Relaxed structures from a DFT study of an Al vacancy near the interface of Si3N4 on the polar faces of Al0.25Ga0.75N

They can include metastable forms and reference structures, such as a clean host or a free molecule. Learned potentials proposed many of the starting structures, and made any amorphous part.

A periodic cell (Al19Ga55H21N146Si50, charge +1), relaxed in r2SCAN:
291
Lattice="11.4786 0 0 -0.4415 11.4701 0 -0.3003 -0.2072 23.7841" pbc="T T T"
H 7.403 10.288 0.005
N 10.018 1.129 0.312
N 0.045 6.68 0.53
N 1.786 0.299 0.659
N 9.181 4.421 0.674
N 7.009 2.01 0.809
N 3.824 2.736 0.822
N 6.101 5.05 0.759
N 2.162 8.903 0.814
N 10.576 9.698 0.803
N 4.319 11.079 0.767
N 0.772 3.635 0.853
N 8.302 7.375 0.906
N 5.261 8.053 0.904
N 3.132 5.812 0.965
N 7.502 10.408 1.004
Ga 8.834 2.47 1.169
Ga 10.125 7.84 1.31
Al 9.273 11.035 1.278
Ga 6.623 0.287 1.39
Ga 5.741 3.238 1.399
Ga 2.515 4.114 1.44
Ga 10.961 4.857 1.401
Ga 7.856 5.568 1.439
Ga 1.795 7.016 1.355
Ga 3.687 0.998 1.53
Al 4.786 6.281 1.454
Ga 7.003 8.638 1.541
Ga 3.94 9.325 1.499
Al 0.794 9.934 1.488
N 8.881 2.505 3.224
N 9.28 10.986 3.212
N 6.533 0.218 3.346
N 10.987 4.837 3.326
N 10.125 7.858 3.275
N 0.881 10.152 3.302
N 3.451 0.969 3.383
N 5.685 3.329 3.355
N 2.574 4.056 3.401
N 7.845 5.554 3.363
N 4.843 6.343 3.373
N 1.743 7.151 3.356
N 6.972 8.635 3.448
N 3.913 9.337 3.414
Ga 10.227 1.276 3.933
Ga 7.055 2.019 3.909
Ga 9.222 4.286 3.946
Al 3.051 5.847 3.913
Ga 10.535 9.666 3.934
Ga 1.603 0.558 3.981
Ga 3.922 2.8 4.005
Ga 0.815 3.502 3.976
Al 6.109 5.072 3.978
Ga -0.017 6.614 3.993
Ga 8.348 7.351 3.975
Al 5.242 8.089 4.019
Al 2.165 8.88 4.01
Ga 7.484 10.463 3.961
Ga 4.366 11.144 4.05
N 3.01 5.858 5.837
N 1.711 0.475 5.917
N 10.132 1.242 5.891
N 7.012 1.968 5.881
N 3.913 2.76 5.928
N 0.79 3.549 5.927
N 9.265 4.31 5.895
N 6.121 5.055 5.856
N -0.016 6.571 5.937
N 8.352 7.373 5.905
N 5.205 8.146 5.89
N 2.176 8.872 5.893
N 10.557 9.664 5.87
N 7.445 10.473 5.907
N 4.384 11.146 5.979
Al 6.571 0.229 6.53
Ga 8.783 2.51 6.509
Ga 5.696 3.269 6.533
Ga 2.587 4.068 6.53
Al 10.991 4.814 6.523
Ga 7.889 5.568 6.499
Ga 4.787 6.332 6.519
Al 1.734 7.106 6.495
Ga 10.127 7.884 6.535
Ga 6.995 8.658 6.504
Al 3.91 9.378 6.532
Ga 9.23 10.932 6.543
Ga 3.476 0.98 6.582
Ga 0.398 1.755 6.599
Ga 0.844 10.154 6.569
N 6.549 0.226 8.427
N 8.771 2.509 8.448
N 11.005 4.8 8.414
N 7.839 5.564 8.429
N 1.738 7.108 8.378
N 6.957 8.638 8.442
N 3.933 9.341 8.412
N 3.435 1.012 8.53
N 0.431 1.712 8.548
N 5.644 3.292 8.484
N 2.624 4.017 8.482
N 4.838 6.326 8.471
N 10.119 7.924 8.469
N 0.858 10.203 8.527
N 9.226 10.925 8.488
Ga 9.211 4.32 9.03
Ga -0.028 6.613 9.03
Ga 8.326 7.37 9.017
Al 5.234 8.101 9.032
Ga 10.095 1.244 9.121
Ga 6.994 2.007 9.096
Al 3.913 2.769 9.111
Ga 0.853 3.532 9.146
Al 6.119 5.042 9.051
Ga 3.032 5.827 9.095
Ga 2.166 8.866 9.123
Ga 7.44 10.419 9.087
Ga 4.324 11.144 9.074
Al 1.732 0.463 9.185
Ga 10.568 9.703 9.201
N 9.201 4.319 10.949
N 6.135 5.008 10.94
N -0.012 6.65 10.948
N 8.349 7.39 10.921
N 5.216 8.095 10.914
N 3.911 2.774 11.005
N 2.971 5.849 11.037
N 7.437 10.419 11.043
N 4.269 11.057 11.007
N 1.696 0.462 11.102
N 10.074 1.302 11.059
N 7.045 1.988 11.061
N 0.824 3.504 11.136
N 2.186 8.814 11.082
N 10.564 9.764 11.211
Ga 10.971 4.875 11.532
Ga 6.472 0.175 11.594
Al 8.791 2.587 11.582
Ga 5.678 3.239 11.638
Ga 7.866 5.628 11.581
Ga 4.79 6.279 11.558
Ga 10.103 7.909 11.605
Ga 6.988 8.604 11.565
Al 3.934 9.275 11.613
Ga 3.485 0.978 11.718
Al 0.358 1.714 11.662
Al 1.674 7.078 11.679
Ga 2.61 4.066 11.789
Ga 9.134 11.033 11.768
Ga 0.95 10.124 11.877
H 0.23 1.51 13.236
H 3.732 1.137 13.296
N 6.09 0.011 13.421
N 8.937 2.951 13.386
N 6.975 8.288 13.448
N 10.79 5.206 13.453
N 8.072 5.777 13.494
N 5.005 6.113 13.453
N 1.391 7.158 13.547
N 9.99 7.824 13.495
N 4.055 8.699 13.555
N 5.575 3.149 13.728
N 2.951 4.28 13.66
N 9.017 0.001 13.802
N 1.573 9.84 13.813
H -0.02 4.54 13.874
Si 9.143 4.572 13.935
H 6.546 3.398 13.951
Si 8.391 7.421 14.003
Si 5.484 7.623 14.041
H 4.259 9.632 13.953
Si -0.217 6.846 14.116
Si 4.553 4.661 14.215
H 0.438 2.654 14.293
Si 2.379 8.35 14.315
Si 5.596 1.346 14.446
H 9.317 10.978 14.357
Si 6.952 11.187 14.486
Si 8.83 1.728 14.565
N 0.545 3.393 15.001
N 7.252 1.388 15.147
Si 2.166 3.901 15.12
Si 0.889 10.612 15.106
N 1.517 0.813 15.38
N 10.662 10.653 15.523
N 9.194 4.325 15.603
N 3.363 2.742 15.713
N 8.456 7.859 15.709
N 4.647 0.467 15.77
N 10.086 1.841 15.766
N 5.677 7.656 15.753
N 6.578 10.178 15.788
N 4.704 4.84 15.949
N -0.39 6.792 15.867
Si 10.609 3.461 16.024
N 2.798 8.051 16.005
Si -0.112 0.812 16.132
Si 3.014 1.182 16.148
H 9.034 5.118 16.21
N 1.942 5.255 16.247
Si 7.025 8.587 16.289
Si 9.796 7.585 16.742
Si 4.361 7.931 16.747
N 1.274 10.029 16.747
Si 4.532 3.349 16.842
Si 5.254 10.864 16.773
H 6.409 2.064 16.926
Si 0.491 5.753 17.003
Si 3.434 5.397 17.053
Si -0.379 10.2 17.143
Si 2.496 9.169 17.446
N 4.233 9.578 17.391
N 11.065 4.21 17.468
N 5.687 2.368 17.587
H 6.787 6.057 17.698
N 2.583 1.357 17.802
N 10.294 8.913 17.784
N -0.16 0.317 17.857
N 9.382 6.436 17.936
N 6.837 0.118 18.029
N 4.04 6.705 17.952
N 7.066 8.758 18.002
N 3.486 4.009 18.061
H 1.991 0.634 18.182
H 8.747 2.143 18.406
N 0.592 6.745 18.442
Si 7.911 6.002 18.647
Si 7.353 10.352 18.724
Si 2.654 2.743 18.797
N 9.608 2.207 18.947
Si 10.036 3.888 18.897
Si 5.917 1.275 19.007
N 8.332 4.434 19.188
Si 10.55 6.512 19.218
N 2.09 8.854 19.187
Si 10.324 0.688 19.258
N 8.958 10.661 19.334
Si 10.092 9.297 19.482
Si 6.476 8.118 19.562
Si 4.248 6.28 19.673
N 4.957 -0.048 19.819
N 1.275 3.034 19.836
Si 1.591 7.269 19.789
N 10.899 4.978 19.929
N 3.762 2.326 20.02
N 5.409 4.915 20.025
N 2.546 5.86 20.131
N 7.485 6.871 20.106
N 4.867 7.921 20.127
N 6.374 2.485 20.234
N 9.891 7.774 20.165
N 6.601 9.746 20.155
Si 7.096 4.053 20.289
N 2.109 0.325 20.377
Si 1.686 10.066 20.422
Si 1.089 4.66 20.472
N -0.055 9.895 20.451
Si 3.742 0.753 20.647
Si 4.879 3.383 20.604
Si 4.758 9.729 20.642
Si 1.07 1.603 20.879
H -0.419 10.725 20.939
N 10.941 0.947 20.968
Si 8.685 7.394 21.319
N 0.698 7.373 21.415
H 0.139 8.226 21.366
N 3.107 9.882 21.532
Si 7.236 10.117 21.735
N 8.284 0.316 21.837
N 7.338 4.336 22.03
H 7.461 0.887 22.054
N 0.754 4.813 22.178
N 9.537 6.051 22.222
N 8.203 8.784 22.166
N 4.029 0.939 22.344
N 4.508 3.661 22.273
N 5.508 10.137 22.254
Si 9.716 1.258 22.351
N 1.632 2.273 22.417
N 10.076 3.048 22.365
H 5.455 6.165 22.394
Si -0.166 6.242 22.495
Si 8.956 4.417 22.678
Si 5.769 4.776 22.784
Si 4.044 10.824 22.781
Si 3.434 2.439 22.877
Si 0.311 3.354 22.965
N 0.892 0.414 23.534
H 1.921 8.661 23.575
H 10.213 9.449 23.562
H 7.94 7.32 23.678
H 4.995 7.906 23.667

A periodic cell (Al19Ga55H21N146Si50, charge +1), relaxed in r2SCAN:
291
Lattice="11.4786 0 0 -0.4415 11.4701 0 -0.3003 -0.2072 23.7841" pbc="T T T"
N 10.056 1.107 0.32
N 0.065 6.664 0.517
N 9.211 4.395 0.665
N 7.005 1.98 0.767
N 3.809 2.727 0.841
N 6.116 5.033 0.768
N 2.167 8.898 0.799
N 10.577 9.664 0.793
N 4.295 11.073 0.765
N 1.495 0.379 0.928
N 3.144 5.822 0.885
N 8.312 7.356 0.906
N 5.265 8.047 0.895
N 0.873 1.338 1.006
N 7.495 10.389 0.991
Ga 8.813 2.458 1.188
Ga 11.103 4.748 1.273
Ga 10.14 7.805 1.322
Al 9.271 10.981 1.289
Ga 6.619 0.266 1.392
Ga 5.766 3.216 1.401
Ga 7.888 5.549 1.445
Al 4.808 6.28 1.444
Ga 1.803 7.026 1.351
Ga 3.668 0.973 1.543
Ga 2.691 4.159 1.509
Ga 7.012 8.616 1.545
Ga 3.938 9.314 1.499
Al 0.804 9.955 1.464
N 8.83 2.488 3.21
N 11.033 4.8 3.215
N 9.261 10.925 3.207
N 6.555 0.192 3.341
N 5.688 3.309 3.349
N 1.771 7.111 3.34
N 10.138 7.828 3.275
N 0.901 10.083 3.296
N 3.513 0.935 3.396
N 0.445 1.718 3.374
N 2.612 4.064 3.404
N 7.862 5.53 3.36
N 4.85 6.321 3.359
N 6.977 8.6 3.446
N 3.926 9.31 3.413
Ga 10.171 1.238 3.901
Ga 7.05 1.999 3.919
Ga 9.259 4.257 3.901
Al 3.073 5.842 3.949
Ga 10.553 9.641 3.932
Ga 1.694 0.453 3.993
Ga 3.94 2.765 4.018
Ga 0.831 3.472 3.957
Al 6.124 5.049 3.973
Ga -0.003 6.566 3.951
Ga 8.363 7.326 3.975
Al 5.252 8.066 4.018
Al 2.173 8.842 4.003
Ga 7.496 10.426 3.962
Ga 4.4 11.113 4.054
N 6.131 5.034 5.85
N 1.739 0.432 5.931
N 10.12 1.213 5.881
N 7.014 1.948 5.885
N 3.92 2.74 5.934
N 0.81 3.544 5.921
N 9.289 4.288 5.861
N 3.026 5.838 5.851
N -0.004 6.542 5.906
N 8.362 7.35 5.903
N 5.215 8.121 5.888
N 2.187 8.84 5.889
N 10.567 9.641 5.869
N 7.449 10.446 5.908
N 4.4 11.119 5.983
Al 6.582 0.206 6.535
Ga 0.405 1.732 6.55
Ga 8.796 2.488 6.499
Ga 5.704 3.25 6.538
Ga 2.589 4.045 6.539
Al 11.009 4.79 6.514
Ga 7.909 5.54 6.484
Ga 4.804 6.311 6.527
Al 1.739 7.082 6.493
Ga 10.141 7.858 6.522
Ga 7.004 8.635 6.505
Al 3.918 9.353 6.533
Ga 9.237 10.913 6.54
Ga 3.488 0.952 6.591
Ga 0.855 10.125 6.574
N 6.556 0.209 8.432
N 8.776 2.496 8.442
N 11.008 4.785 8.409
N 7.846 5.544 8.418
N 1.741 7.088 8.377
N 6.962 8.619 8.443
N 3.938 9.322 8.414
N 3.446 0.996 8.537
N 0.436 1.693 8.523
N 5.65 3.276 8.488
N 2.632 4 8.489
N 4.845 6.309 8.476
N 10.126 7.902 8.46
N 0.863 10.18 8.531
N 9.23 10.905 8.489
Ga 9.218 4.304 9.027
Ga -0.025 6.594 9.03
Ga 8.333 7.351 9.01
Al 5.239 8.084 9.034
Ga 10.105 1.229 9.108
Ga 7.002 1.992 9.096
Al 3.919 2.753 9.116
Ga 0.856 3.51 9.134
Al 6.127 5.026 9.051
Ga 3.037 5.809 9.098
Ga 2.17 8.847 9.124
Ga 7.447 10.401 9.088
Ga 4.331 11.126 9.077
Al 1.733 0.448 9.175
Ga 10.572 9.684 9.196
N 9.204 4.309 10.948
N 6.138 4.997 10.942
N -0.01 6.639 10.949
N 8.351 7.379 10.917
N 5.217 8.082 10.917
N 3.914 2.763 11.01
N 2.973 5.838 11.04
N 7.438 10.408 11.046
N 4.272 11.044 11.011
N 1.697 0.451 11.096
N 10.078 1.292 11.052
N 7.048 1.977 11.064
N 0.826 3.492 11.131
N 2.187 8.801 11.084
N 10.565 9.751 11.209
Ga 10.974 4.863 11.53
Ga 6.473 0.164 11.598
Al 8.795 2.576 11.581
Ga 5.681 3.228 11.64
Ga 7.87 5.618 11.58
Ga 4.793 6.267 11.56
Ga 10.104 7.898 11.604
Ga 6.989 8.592 11.564
Al 3.935 9.263 11.613
Ga 3.485 0.966 11.717
Al 0.36 1.704 11.657
Al 1.675 7.066 11.682
Ga 2.609 4.054 11.789
Ga 9.136 11.024 11.76
Ga 0.949 10.115 11.871
H 0.233 1.507 13.234
H 3.727 1.129 13.297
N 6.084 0.01 13.426
N 8.938 2.947 13.386
N 6.97 8.283 13.45
N 10.789 5.203 13.454
N 8.07 5.773 13.494
N 5.003 6.107 13.458
N 9.985 7.821 13.496
N 1.387 7.156 13.551
N 4.051 8.694 13.558
N 5.567 3.147 13.735
N 2.942 4.277 13.665
N 9.011 0.002 13.805
N 1.568 9.84 13.815
H -0.022 4.537 13.877
Si 9.141 4.568 13.934
H 6.538 3.398 13.96
Si 8.386 7.417 14.004
Si 5.479 7.619 14.044
H 4.257 9.629 13.951
Si -0.222 6.844 14.117
Si 4.545 4.658 14.22
H 0.43 2.655 14.301
Si 2.374 8.35 14.316
Si 5.59 1.346 14.449
H 9.311 10.978 14.358
Si 6.947 11.189 14.49
Si 8.825 1.727 14.568
N 0.537 3.393 15.011
Si 2.158 3.903 15.125
Si 0.884 10.614 15.105
N 7.246 1.39 15.151
N 1.512 0.815 15.387
N 10.656 10.657 15.525
N 9.188 4.327 15.604
N 3.351 2.746 15.723
N 8.448 7.861 15.711
N 4.639 0.472 15.778
N 10.077 1.843 15.775
N 5.671 7.659 15.757
N 6.573 10.183 15.794
N -0.399 6.796 15.87
Si 10.601 3.464 16.032
N 4.691 4.843 15.957
N 2.792 8.056 16.009
Si -0.117 0.816 16.133
Si 3.004 1.186 16.16
H 9.023 5.122 16.206
N 1.932 5.261 16.251
Si 7.019 8.591 16.292
Si 9.787 7.588 16.744
N 1.266 10.031 16.747
Si 4.354 7.935 16.75
Si 5.247 10.869 16.776
H 6.393 2.072 16.934
Si 4.515 3.354 16.853
Si 0.482 5.76 17.006
Si 3.421 5.402 17.059
Si -0.386 10.204 17.143
Si 2.491 9.177 17.448
N 4.228 9.582 17.395
N 11.056 4.217 17.476
N 5.673 2.377 17.597
H 6.779 6.059 17.702
N 2.57 1.36 17.815
N 10.28 8.921 17.785
N -0.165 0.32 17.86
N 9.373 6.443 17.942
N 6.823 0.128 18.036
N 4.031 6.711 17.958
N 7.06 8.768 18.007
N 3.466 4.014 18.072
H 1.969 0.641 18.19
N 0.583 6.757 18.445
H 8.742 2.147 18.45
Si 7.902 6.007 18.651
Si 7.343 10.364 18.727
Si 2.631 2.748 18.812
Si 10.034 3.898 18.907
Si 5.9 1.284 19.013
N 9.613 2.215 18.973
N 8.324 4.439 19.197
Si 10.541 6.525 19.223
N 2.081 8.873 19.189
Si 10.33 0.692 19.264
N 8.948 10.675 19.345
Si 10.079 9.307 19.48
Si 6.465 8.131 19.566
Si 4.239 6.29 19.679
N 4.935 -0.034 19.825
Si 1.582 7.289 19.789
N 1.26 3.042 19.862
N 10.894 4.993 19.939
N 3.743 2.34 20.036
N 5.394 4.92 20.04
N 2.534 5.877 20.137
N 7.47 6.878 20.108
N 4.858 7.933 20.132
N 6.358 2.49 20.244
N 9.875 7.786 20.169
N 6.589 9.763 20.159
Si 7.079 4.059 20.291
N 2.087 0.352 20.417
N -0.066 9.909 20.442
Si 1.673 10.089 20.428
Si 1.088 4.676 20.474
Si 4.861 3.39 20.625
Si 4.742 9.743 20.644
Si 3.724 0.769 20.661
H -0.432 10.728 20.945
N 10.938 0.945 20.995
Si 1.062 1.634 20.952
Si 8.667 7.406 21.319
N 0.687 7.405 21.41
H 0.135 8.262 21.357
N 3.094 9.892 21.532
Si 7.216 10.127 21.743
N 8.28 0.328 21.882
N 7.328 4.338 22.033
H 7.461 0.903 22.105
N 0.749 4.861 22.184
N 9.523 6.065 22.225
N 8.183 8.793 22.167
Si 9.732 1.255 22.335
N 4.486 3.663 22.294
N 5.491 10.157 22.256
N 3.999 0.955 22.359
N 10.072 3.051 22.354
H 5.447 6.161 22.415
N 1.579 2.325 22.5
Si -0.179 6.281 22.487
Si 8.94 4.428 22.679
Si 5.758 4.768 22.793
Si 4.018 10.836 22.782
Si 3.376 2.447 22.89
Si 0.274 3.432 22.972
H 1.935 8.653 23.561
H 10.207 9.417 23.553
H 7.953 7.296 23.678
H 5 7.903 23.658
H 7.088 10.035 23.782

A periodic cell (Al19Ga55H21N146Si50, charge +1), relaxed in r2SCAN:
291
Lattice="11.4786 0 0 -0.4415 11.4701 0 -0.3003 -0.2072 23.7841" pbc="T T T"
H 7.35 10.337 0.007
N 9.991 1.159 0.323
N 0.045 6.698 0.517
N 9.174 4.427 0.67
N 6.974 2.01 0.818
N 0.77 3.698 0.847
N 6.091 5.028 0.769
N 2.166 8.912 0.819
N 10.675 9.801 0.813
N 4.318 11.078 0.768
N 3.767 2.658 0.852
N 8.345 7.399 0.91
N 5.28 8.045 0.892
N 3.13 5.827 0.979
N 7.496 10.431 1.003
Ga 8.773 2.491 1.133
Ga 1.797 7.057 1.332
Ga 10.181 7.934 1.282
Al 9.277 11.041 1.25
Ga 6.546 0.289 1.375
Ga 3.208 0.796 1.389
Ga 5.646 3.184 1.38
Ga 2.554 4.109 1.405
Ga 10.94 4.921 1.368
Ga 7.846 5.587 1.42
Al 4.795 6.283 1.435
Al 0.965 10.254 1.41
Ga 7.016 8.649 1.511
Ga 3.95 9.33 1.47
N 0.56 1.651 1.95
N 0.474 1.749 3.115
N 8.812 2.545 3.218
N 9.26 10.969 3.204
N 6.552 0.22 3.345
N 10.953 4.895 3.307
N 10.121 7.898 3.261
N 0.899 10.117 3.31
N 3.504 0.965 3.364
N 5.653 3.343 3.35
N 2.598 4.078 3.387
N 7.84 5.568 3.354
N 4.853 6.354 3.364
N 1.742 7.131 3.351
N 6.969 8.628 3.429
N 3.92 9.331 3.405
Ga 6.984 2.038 3.892
Ga 9.198 4.312 3.946
Al 3.08 5.866 3.888
Ga 10.561 9.681 3.922
Ga 7.454 10.431 3.948
Ga 9.881 1.208 3.996
Ga 3.911 2.77 3.98
Ga 0.863 3.803 4.028
Al 6.103 5.076 3.962
Ga -0.032 6.678 3.98
Ga 8.351 7.363 3.955
Al 5.244 8.093 4.004
Al 2.178 8.843 3.983
Ga 4.394 11.145 4.009
Ga 1.907 0.289 4.091
N 6.119 5.058 5.847
N 3.01 5.858 5.826
N 1.712 0.469 5.95
N 10.117 1.246 5.88
N 7.004 1.972 5.876
N 3.904 2.76 5.922
N 0.782 3.564 5.912
N 9.261 4.317 5.893
N -0.02 6.577 5.929
N 8.352 7.378 5.894
N 5.207 8.148 5.881
N 2.176 8.871 5.883
N 10.558 9.671 5.869
N 7.444 10.473 5.901
N 4.383 11.146 5.966
Al 6.567 0.228 6.523
Ga 8.757 2.532 6.522
Ga 5.687 3.276 6.527
Ga 2.605 4.074 6.538
Al 10.975 4.832 6.534
Ga 7.88 5.58 6.494
Ga 4.788 6.336 6.512
Al 1.736 7.106 6.488
Ga 10.12 7.888 6.533
Ga 6.992 8.656 6.501
Al 3.912 9.38 6.522
Ga 3.503 0.988 6.602
Ga 0.393 1.763 6.574
Ga 0.837 10.125 6.594
Ga 9.224 10.913 6.555
N 6.548 0.225 8.422
N 8.767 2.51 8.448
N 11.002 4.801 8.414
N 7.836 5.565 8.424
N 1.736 7.107 8.373
N 6.956 8.637 8.439
N 3.931 9.34 8.405
N 3.437 1.011 8.537
N 0.426 1.713 8.519
N 5.641 3.293 8.48
N 2.62 4.015 8.482
N 4.836 6.325 8.466
N 10.116 7.925 8.467
N 0.855 10.197 8.536
N 9.224 10.925 8.49
Ga 9.206 4.324 9.035
Ga -0.028 6.616 9.033
Ga 8.323 7.37 9.019
Al 5.232 8.099 9.03
Ga 10.093 1.244 9.121
Ga 6.986 2.005 9.098
Al 3.913 2.77 9.117
Ga 0.85 3.531 9.147
Al 6.116 5.042 9.051
Ga 3.031 5.828 9.097
Ga 2.17 8.861 9.128
Ga 7.435 10.418 9.091
Ga 4.326 11.137 9.079
Al 1.728 0.462 9.181
Ga 10.564 9.7 9.213
N 9.199 4.316 10.948
N 6.134 5.004 10.939
N -0.012 6.646 10.947
N 8.348 7.386 10.92
N 5.214 8.091 10.912
N 3.91 2.771 11.006
N 2.969 5.845 11.036
N 7.435 10.416 11.044
N 4.269 11.053 11.008
N 1.69 0.459 11.092
N 10.073 1.299 11.053
N 7.043 1.985 11.059
N 0.823 3.498 11.131
N 2.186 8.809 11.083
N 10.561 9.76 11.214
Ga 10.97 4.871 11.535
Ga 6.469 0.173 11.6
Al 8.79 2.583 11.583
Ga 5.676 3.234 11.645
Ga 7.864 5.625 11.586
Ga 4.789 6.274 11.562
Ga 10.102 7.903 11.611
Ga 6.986 8.599 11.568
Al 3.935 9.27 11.619
Ga 3.478 0.973 11.72
Al 0.356 1.708 11.663
Al 1.673 7.073 11.683
Ga 2.609 4.062 11.793
Ga 9.131 11.03 11.776
Ga 0.95 10.12 11.883
H 0.227 1.496 13.234
H 3.693 1.119 13.291
N 6.092 0.012 13.425
N 8.94 2.943 13.384
N 6.976 8.278 13.447
N 10.792 5.198 13.452
N 8.073 5.768 13.495
N 5.006 6.105 13.454
N 1.391 7.15 13.547
N 9.99 7.815 13.496
N 4.056 8.692 13.556
N 5.577 3.141 13.729
N 2.951 4.274 13.66
N 9.021 -0.008 13.8
N 1.573 9.831 13.811
H -0.02 4.53 13.877
Si 9.145 4.563 13.938
H 6.548 3.393 13.951
Si 8.392 7.413 14.008
Si 5.485 7.615 14.046
H 4.259 9.623 13.959
Si -0.216 6.837 14.121
Si 4.553 4.654 14.22
H 0.441 2.642 14.297
Si 2.38 8.34 14.32
H 9.321 10.97 14.358
Si 5.609 1.343 14.464
Si 6.955 11.178 14.489
Si 8.837 1.721 14.568
N 0.545 3.387 14.998
Si 2.168 3.892 15.122
Si 0.889 10.601 15.107
N 7.262 1.381 15.151
N 1.518 0.803 15.377
N 10.662 10.642 15.523
N 9.197 4.313 15.603
N 3.366 2.732 15.708
N 8.457 7.848 15.711
N 4.654 0.46 15.772
N 10.093 1.831 15.765
N 5.679 7.647 15.754
N 6.582 10.169 15.788
N -0.392 6.78 15.867
Si 10.612 3.451 16.028
N 4.703 4.83 15.95
N 2.8 8.038 16.004
Si -0.108 0.799 16.138
Si 3.015 1.173 16.148
H 9.032 5.101 16.215
N 1.942 5.247 16.244
Si 7.027 8.579 16.294
Si 9.796 7.571 16.748
N 1.274 10.013 16.742
Si 4.53 3.338 16.848
Si 4.362 7.919 16.751
Si 5.259 10.855 16.781
H 6.42 2.065 16.944
Si 0.492 5.74 17.005
Si 3.432 5.386 17.057
Si -0.379 10.186 17.144
Si 2.498 9.158 17.45
N 4.234 9.567 17.386
N 11.067 4.198 17.47
N 5.688 2.362 17.594
H 6.792 6.036 17.701
N 2.582 1.345 17.796
N 10.292 8.901 17.785
N -0.157 0.303 17.857
N 9.384 6.419 17.938
N 6.836 0.11 18.035
N 4.044 6.692 17.954
N 7.068 8.749 18.003
N 3.478 3.996 18.058
H 2.01 0.613 18.19
N 0.594 6.735 18.439
H 8.733 2.128 18.471
Si 7.914 5.982 18.651
Si 7.355 10.344 18.73
Si 2.654 2.725 18.802
Si 10.043 3.873 18.906
Si 5.902 1.264 19.019
N 9.622 2.193 18.961
N 8.335 4.416 19.198
Si 10.555 6.498 19.221
N 2.094 8.84 19.185
Si 10.338 0.673 19.268
N 8.963 10.651 19.339
Si 10.096 9.284 19.485
Si 6.479 8.105 19.564
Si 4.253 6.261 19.68
N 4.957 -0.075 19.816
N 1.284 3.012 19.841
Si 1.595 7.255 19.786
N 10.911 4.966 19.93
N 3.789 2.296 19.994
N 5.403 4.887 20.039
N 2.549 5.846 20.129
N 7.485 6.854 20.105
N 4.873 7.904 20.127
N 6.381 2.462 20.249
N 9.889 7.76 20.163
N 6.612 9.731 20.16
Si 7.089 4.035 20.295
N 2.116 0.308 20.372
N -0.048 9.878 20.45
Si 1.696 10.052 20.429
Si 1.102 4.637 20.476
Si 3.748 0.731 20.649
Si 4.875 3.353 20.633
Si 4.76 9.714 20.651
Si 1.09 1.582 20.918
H -0.411 10.703 20.947
N 10.953 0.925 20.983
Si 8.686 7.378 21.318
N 0.699 7.36 21.403
H 0.15 8.22 21.361
N 3.115 9.858 21.534
Si 7.239 10.093 21.744
N 8.303 0.296 21.867
N 7.332 4.32 22.037
H 7.481 0.863 22.096
N 0.756 4.803 22.183
N 9.539 6.035 22.213
N 8.205 8.76 22.174
N 4.044 0.923 22.334
Si 9.737 1.259 22.342
N 4.486 3.625 22.297
N 5.515 10.124 22.256
N 1.618 2.236 22.441
N 10.081 3.042 22.366
H 5.439 6.133 22.399
Si -0.164 6.233 22.48
Si 8.952 4.41 22.668
Si 5.749 4.744 22.793
Si 4.044 10.812 22.797
Si 3.383 2.384 22.907
Si 0.331 3.324 22.944
H 1.943 8.685 23.58
H 10.333 9.563 23.571
H 7.977 7.344 23.68
H 5.007 7.9 23.654
